At the r²SCAN level, an O atom (bonded to 4 In at 2.05 to 2.23 Å) in amorphous InZnO_x (In/Zn = 2/1) (quenched structure 5, no defects) (remark: such values missed their lab check; a learned potential made the glass) shows a nuclear quadrupole coupling constant C_Q of ¹⁷O of -1.90 MHz and a quadrupolar asymmetry parameter η$_{Q}$ of 0.73.
According to HSE06 ΔSCF on r²SCAN geometries, an O atom (neighbours Ga at 1.86 Å (which has 5 O), Zn at 2.03 Å (5 O), In at 2.10 Å (6 O); 2.85 Å from the defect) at interstitial H (charge -1; as H on metal; nearest metals Zn at 1.7 Å, Zn at 2.0 Å, In at 2.4 Å, In at 2.8 Å and Ga at 3.6 Å) in amorphous In-Ga-Zn oxide (In:Ga:Zn = 2:3:1) (remark: not checked against measurements; a learned potential made the glass; usually not the lowest form at this charge; includes a lasting rearrangement of the glass; without the cell's charged background, about 0.2 eV higher per unit of positive charge) has an O 1s XPS binding energy shift vs. the mean over O atoms in the defect-free film of -1.15 eV.
According to PBEsol ΔSCF on r²SCAN+rVV10 geometries, a Si atom (bonded to 4 Cl, and to O of the surface) of intact adsorbed SiCl4 on TiO$_{2}$(001) (anatase, hydroxylated, terminal OH at 4.7 nm⁻²) (surface coverage 0.78 nm⁻²) (remark: not checked against measurements; the real surface's full reconstruction is left out) has a Si 2p3/2 chemical shift referenced to the silicon atom bonded to 4 Cl in the free SiCl$_{4}$ molecule of -1.49 eV.
At the HSE06 on r²SCAN geometries level, an In atom (bonded to 6 O at 2.09 to 2.22 Å) in amorphous InGaO_x (In/Ga = 3/1) (quenched structure 7, no defects) (remark: such values missed their lab check, which had only other elements; a learned potential made the glass) shows a C_Q(¹¹⁵In) of 166 MHz.